First-principles data

When SnMgSiGeN4 (Cm) (-1% biaxial strain in the (001) plane) is calculated with GGA-PBEsol, the electron band mass is 0.56 m₀.
We ran GGA-PBEsol on CsRb₃Se₆ (Cm, No. 8) and found that its electron band mass is 0.51 m₀.
We ran GGA-PBE on forsterite (dimagnesium silicate) (uniaxial [100] strain of +1.5%, laterally clamped) and found that its electron band mass is 0.40 m₀.
When Mg₂CdZn₃O₆ (Cm, No. 8) (uniaxially strained by -2.25% along [001]) is calculated with vdW-DF-cx, the electron band mass is 0.21 m₀.
We ran GGA-PBEsol on SrBaHf2O6 (P4/mmm) and found that its electron band mass is 0.47 m₀.
When CdZnMo₂O₈ (P2, No. 3) is calculated with GGA-PBE, the electron band mass is 1.50 m₀.
We ran r²SCAN on tricesium bismuthide (Cs₃Bi) (Fm3̄m, No. 225) (in the unit cell of Cs₃Sb) and found that its electron band mass is 0.17 m₀.
When Mg₂HgSe₂S (Cmc2₁, No. 36) is calculated with GGA-PBEsol, the electron band mass is 0.17 m₀.
We ran GGA-PBE on sodium bismuth disulfide (NaBiS₂) (R3̄m, No. 166) (ε_biax = -1.6% in the (0001) plane) and found that its electron band mass is 0.24 m₀.
When W₄SeS₇ (Cm, No. 8) (ε_biax = -1% in the (100) plane) is calculated with optB88-vdW (remark: doubtful), the electron band mass is 0.52 m₀.
When SnSi4Ge5 (Cm) (+2.4% uniaxial strain along [001], other dimensions held) is calculated with PBE+rVV10L (remark: doubtful: the gap is so narrow that the bands may be inverted), the electron band mass is 0.13 m₀.
We ran GLLB-SC on lithium fluoride (LiF) (at p = 5 GPa) and found that its electron band mass is 0.94 m₀.
When CsRbZrBr₃I₃ (C2, No. 5) is calculated with GGA-PBEsol (remark: doubtful), the electron band mass is 1.26 m₀.
When Y₂CaS₄ (Fd3̄m, No. 227) is calculated with GGA-PBEsol, the electron band mass is 0.51 m₀.
When Al2SnO5 (Pnma) is calculated with GGA-PBE, the electron band mass is 0.36 m₀.
We ran LDA on SnGe₃Se₄ (Pm, No. 6) (ε_biax = +0.75% in the (001) plane) (remark: doubtful) and found that its electron band mass is 0.24 m₀.
We ran PW91 on MoSeTe (R3m, No. 160) (under +1.5% shear between [11̄00] and [0001]) (remark: doubtful) and found that its electron band mass is 0.54 m₀.
We ran GGA-PBEsol on YAgSTe (Pmm2, No. 25) (ε_biax = +1% in the (001) plane) (remark: doubtful: the gap is so narrow that the bands may be inverted) and found that its electron band mass is 0.42 m₀.
We ran GGA-PBEsol on Al₆AsSb₅ (Pm, No. 6) and found that its electron band mass is 0.13 m₀.
We ran GGA-PBE on HfZr₃O₈ (I4̄2m, No. 121) and found that its electron band mass is 0.84 m₀.
When WMoTe₄ (P6̄m2, No. 187) (at p = 3 GPa) is calculated with rev-vdW-DF2, the electron band mass is 0.40 m₀.
We ran LDA+U on ZnSnO₂ (P4mm, No. 99) (remark: doubtful) and found that its electron band mass is 0.34 m₀.
We ran r²SCAN+rVV10 on Ba₂PbTiO₆ (Fm3̄m, No. 225) and found that its electron band mass is 0.37 m₀.
When PbSnBr4 (R-3m) is calculated with rev-vdW-DF2, the electron band mass is 0.42 m₀.
We ran GGA-PBEsol on Y2Ga3N5 (I4/mmm) and found that its electron band mass is 0.22 m₀.
When luzonite Ga₃AlAs₄ is calculated with RPBE+D4, the electron band mass is 0.07 m₀.
When GeSi₂O₆ (C2, No. 5) is calculated with PBEsol+D3(BJ), the electron band mass is 0.54 m₀.
When CaZn3O4 (Amm2) is calculated with GGA-PBEsol, the electron band mass is 0.23 m₀.
When KSrLaWO₆ (F4̄3m, No. 216) is calculated with GGA-PBE (remark: doubtful), the electron band mass is 0.71 m₀.
When LaYAl₂O₆ (I4̄2m, No. 121) (uniaxially strained by +0.8% along [100]) is calculated with GGA-PBEsol, the electron band mass is 0.64 m₀.
We ran r²SCAN+rVV10 on W₃MoSe₈ (P6̄m2, No. 187) (uniaxially strained by +3% along [112̄0]) (remark: doubtful) and found that its electron band mass is 0.80 m₀.
We ran LDA on MgCdZn2O4 (Pmm2) and found that its electron band mass is 0.17 m₀.